Computed values

We ran r²SCAN on CaO4Zr2(001) surface (Cmcm) and found that its surface energy per unit area is 1.07 J/m².
We ran r²SCAN on the (0001) surface of Ti11Ta7Sn9C12 (P31m) and found that its surface energy per unit area is 0.58 J/m².